DFT results

Within r2SCAN, RaAl<sub>2</sub>H<sub>6</sub> [No. 160] is found to have an average volume per atom of 18.3 A^3/atom.